Compound	Symmetry	System	Method	Result
RbAs	P212121	-	hybrid DFT (HSE06)	calculated least direct gap 1.29 eV
trigonal CaZn4Se5	P3m1	-	hybrid DFT (HSE06)	calculated band gap 2.17 eV
tetragonal Ag2CdGeTe4	I-4	-	HSEsol	formation energy -0.23 eV per atom
monoclinic Sn2WO5	P2_1/c	-	HSE06+D3	calculated band gap 2.92 eV
orthorhombic BaSi6N8	Imm2	temperature: 300, mass of: Ba, mass: 28.0	Boltzmann equation in r2SCAN, with Ba's mass set to 28	mean lattice thermal conductivity at 300 K by the Boltzmann equation in r2SCAN, with one element's mass changed 40.64 W/(m K); lattice thermal conductivity in its best direction at 300 K by the Boltzmann equation in r2SCAN, with one element's mass changed 50.55 W/(m K); lattice thermal conductivity in its worst direction at 300 K by the Boltzmann equation in r2SCAN, with one element's mass changed 34.68 W/(m K); ratio of the best direction's lattice thermal conductivity to the worst's at 300 K by the Boltzmann equation in r2SCAN, with one element's mass changed 1.46; mean lattice thermal conductivity with one isotope of each element at 300 K by the Boltzmann equation in r2SCAN, with one element's mass changed 41.17 W/(m K); mean width of the phonons, as a share of their frequency, at 300 K by the Boltzmann equation in r2SCAN, with one element's mass changed 0.42 %
Cd5Se4S	R3m	temperature: 300	DFT (r2SCAN)	lattice thermal conductivity in its best direction at 300 K by the Boltzmann equation in r2SCAN 6.82 W/(m K); mean lattice thermal conductivity with one isotope of each element at 300 K by the Boltzmann equation in r2SCAN 6.75 W/(m K); share of the heat-carrying phonons' scattering that is by four-phonon collisions at 300 K by the Boltzmann equation in r2SCAN 39.0 %; free path beyond which half of the heat is carried at 300 K by the Boltzmann equation in r2SCAN 169.1 nm; lattice thermal conductivity along a at 300 K by the Boltzmann equation in r2SCAN 6.52 W/(m K); lattice thermal conductivity along b at 300 K by the Boltzmann equation in r2SCAN 6.52 W/(m K)
monoclinic Rb2OsO2F4(001)	C2/m	-	r2SCAN+rVV10	ionization energy 5.11 eV
cubic DyCu4In	F-43m	-	DFT (r2SCAN)	width of the hyperbolic range of photon energy 0.00 eV; chroma C* 6; lightness L* 87; redness a* 0.00; yellowness b* 6; share of sunlight that a flat surface absorbs 33 %
monoclinic Nb3NiSi3	C2/m	-	DFT (r2SCAN)	width of the hyperbolic range of photon energy 0.00 eV; chroma C* 3; lightness L* 76; redness a* 1; yellowness b* 3; least plasma energy over polarisations 2.49 eV
trigonal NiAuBi2	P-3m1	-	time-dependent r2SCAN	main peak of electron energy loss by TDDFT 16.8 eV
tetragonal Mn3O2F4	P4_2/mnm	-	DFT (r2SCAN)	magnetic moment 0.00 μB per atom
tetragonal Li4NH	I4_1/a	-	DFT (r2SCAN)	calculated Kane energy of the transition across the least direct gap 2.56 eV
tetragonal LiLaF4	I4_1/a	-	hybrid DFT (HSE06)	lattice thermal conductivity along a at 300 K by the Boltzmann equation in HSE06 3.05 W/(m K); lattice thermal conductivity along b at 300 K by the Boltzmann equation in HSE06 3.05 W/(m K); lattice thermal conductivity along c at 300 K by the Boltzmann equation in HSE06 3.89 W/(m K); free path beyond which half of the heat is carried at 300 K by the Boltzmann equation in HSE06 32.9 nm; mean lattice thermal conductivity with one isotope of each element at 300 K by the Boltzmann equation in HSE06 3.33 W/(m K); share of the heat-carrying phonons' scattering that is by four-phonon collisions at 300 K by the Boltzmann equation in HSE06 8.0 %
orthorhombic ScHf3N4	Cmmm	-	r2SCAN, from the optical spectrum	plasma energy of the free electrons 7.49 eV
orthorhombic MgZn2Se3	Cmc2_1	temperature: 900, bands: hse06, carriers: electrons, doping: 19	phonons at Γ and the response to a field (r2SCAN+rVV10)	static permittivity, as AMSET was given it 8.2; polar phonon's effective energy 34 meV
orthorhombic ordered Mg0.5Cd0.5Se	Pna2_1	-	hybrid DFT (HSE06)	calculated band gap 2.59 eV
triclinic RbSbBrF3	P-1	-	r2SCAN's bands fitted to HSE06's (with spin-orbit coupling)	band gap of the bands used, in HSE06 with spin-orbit coupling 4.67 eV
rhombohedral Sc3Hf5N8	R-3m	-	DFT (r2SCAN)	formation energy -2.06 eV per atom
tetragonal ordered ZnSe0.25S0.75	I-42m	temperature: 300	DFT (r2SCAN)	lattice thermal conductivity in its best direction at 300 K by the Boltzmann equation in r2SCAN 23.54 W/(m K); mean lattice thermal conductivity with one isotope of each element at 300 K by the Boltzmann equation in r2SCAN 24.00 W/(m K); share of the heat-carrying phonons' scattering that is by four-phonon collisions at 300 K by the Boltzmann equation in r2SCAN 16.2 %; free path beyond which half of the heat is carried at 300 K by the Boltzmann equation in r2SCAN 253.4 nm; lattice thermal conductivity along a at 300 K by the Boltzmann equation in r2SCAN 22.09 W/(m K); lattice thermal conductivity along b at 300 K by the Boltzmann equation in r2SCAN 22.09 W/(m K)
monoclinic SrLaNiRuO6	Pc	-	hybrid DFT (HSE06)	calculated band gap 2.61 eV
orthorhombic TaVO5	P2_12_12_1	-	DFT (r2SCAN)	electronic permittivity by r2SCAN 4.44
rhombohedral SbSiTe3	R-3	-	ensemble Monte Carlo (on r2SCAN's valleys corrected by HSE06)	fall of the electrons' velocity between the field of its maximum and twice that field 24 %; maximum drift velocity of electrons 0.754 10⁷ cm/s; field at which electrons reach 90% of their maximum velocity 9.2 kV/cm; electron mobility along the field by Monte Carlo 920 cm²/(V s); field at the electrons' peak velocity 13 kV/cm; mean energy of electrons at 100 kV/cm 0.331 eV
rhombohedral GdH2Cl	R-3m	-	r2SCAN+rVV10	exfoliation energy 14.2 meV/Å²
orthorhombic PrSi	Pnma	-	DFT (r2SCAN)	London penetration depth without defects in r2SCAN, with any correction for spin-orbit coupling 73 nm; coherence length without defects in r2SCAN, with any correction for spin-orbit coupling 1313 nm; product of λ and the phonons' mean square energy in r2SCAN, with any correction for spin-orbit coupling 171 meV²; logarithmic mean energy of the phonons that couple in r2SCAN, with any correction for spin-orbit coupling 16.3 meV